First-principles data

Compound & Space group & Case & Method & Remark & Result \\
\hline
vitreous SnO$_2$ & - & reaction Sn-O + H2 → Sn-H + H-O of one molecule with one Sn-O bond, via the lowest-energy TS located among the bonds studied & r2SCAN on r2SCAN+rVV10 geometries & barely checked against measurements; a learned potential made the glass; probably about 0.2 eV too low, to judge by coupled cluster on molecules; the search is unsure in glasses with a metal; reducing the cations instead may be far more favourable; the attacked bond doesn't fully break; the H passes by way of another atom & transition-state energy above the molecule's lowest state beside the bond 0.14 eV \\
Si-Si scission by HF(aq) (Si model cluster: SiF$_3$-SiH$_2$F) & - & 3 additional explicit water molecules, 1 M etchant, associative mechanism & LC-ωPBE-D3(BJ)/SMD//B3LYP-D4 & this method missed its lab check & Gibbs free energy barrier at 25 °C (largest rise from the reactants or any preceding minimum, including off-path minima) 112.3 kJ mol⁻¹; per-bond log10 TST rate (rate in s⁻¹) for 1 M etchant at T = 25 °C -6.9 \\
adsorbate-free θ-phase TaN(0001) with Ta as the top layer & - & ordered monolayer of the amine C12H27N (R-NH2 → RNH2*, R = dodecyl), grafting density 4.48 molecules/nm², 1 per simulation cell & optB88-vdW on rev-vdW-DF2 geometries & this kind of calculation missed its lab check; such changes were mostly too negative; noisy by about 0.05 eV & ΔWF upon coating -2.85 eV \\
NaCl & Fm-3m & in tension along [111], other stresses relaxed & r²SCAN & - & transverse strain along [1$\bar{1}$0] at 1% tensile strain -0.3 %; transverse strain along [1$\bar{1}$0] at 2.5% tensile strain -0.7 %; transverse strain along [1$\bar{1}$0] at 5% tensile strain -1.2 %; transverse strain along [1$\bar{1}$0] at 7.5% tensile strain -1.7 %; transverse strain along [1$\bar{1}$0] at 10% tensile strain -2.2 %; transverse strain along [1$\bar{1}$0] at 12.5% tensile strain -2.6 % \\
initial complex formed between InCl$_3$ and SiHCl in the gas phase en route to the insertion product In(SiHCl$_2$)Cl$_2$ & - & calculated as a singlet & ωB97X-D3(BJ) & - & length of the In–Cl bond that is cleaved in the reaction 2.46 Å; bond order (Mayer) of the In–Cl bond broken on going from reactants to products 0.54; In–Si distance (bond formed in the reaction) 3.30 Å; MBO of the In–Si bond that forms in the reaction 0.04; Si–Cl distance (bond formed in the reaction) 2.33 Å; MBO of the Si–Cl bond that forms in the reaction 0.69 \\
Al(CH$_3$)$_3$* ⟶ Al(CH$_3$)$_2$* + CH$_3$* on Al/Ir-terminated IrAl(110) with a PF$_3$ areal density of 2.9 per nm² & - & in-plane cell area 1.02 nm² & harmonic transition-state theory on RPBE//rev-vdW-DF2 & a bond is so stretched that an adsorbate may be little more than its pieces; an adsorbed state may be short-lived; no saddle, as the path falls straight to the products; the reactant is unbound in this method, so this means little & 200 °C forward rate constant, log10(k/s⁻¹) 12.5; 300 °C forward rate constant, log10(k/s⁻¹) 12.7; 400 °C forward rate constant, log10(k/s⁻¹) 12.9 \\
first transition state in the aqueous cleavage of the Si-H bond of SiF3-H by water (helped by H3PO4) & - & 3 further explicit waters, etchant at 1 mol/L, associative path; at this point: Si-O forms and H transfer & B3LYP-D4/C-PCM & - & Si(central)–H(leaving) bond length 1.451 Å; abs(ν$_{imag}$) 125 cm⁻¹; Si···O distance for the bond being formed 2.277 Å; forming bond–leaving group bond angle 81 deg \\
the gas-phase protolysis In(OH)2Cl + H2O → In(OH)3 + HCl & - & - & CCSD(T)//ωB97X-D3(BJ) & - & heat of reaction ΔH at 298 K 80.6 kJ mol⁻¹ \\